Computed values

Task: estimate the r²SCAN result for Ra2InO3F (space group P4/nmm, #129).
Answer: mean atoms-in-molecules (AIM) basin volume for Ra 27.8 Å3, mean atoms-in-molecules (AIM) basin volume for In 11.9 Å3, mean atoms-in-molecules (AIM) basin volume for O 14.8 Å3 and mean atoms-in-molecules (AIM) basin volume for F 16.8 Å3

Task: estimate the r²SCAN result for Zr2TiNiPd3As4 (space group Pm).
Answer: mean atoms-in-molecules (AIM) basin volume for Zr 13.9 Å3, mean atoms-in-molecules (AIM) basin volume for Ti 10.7 Å3, mean atoms-in-molecules (AIM) basin volume for Ni 13.1 Å3, mean atoms-in-molecules (AIM) basin volume for Pd 18.3 Å3 and mean atoms-in-molecules (AIM) basin volume for As 20.9 Å3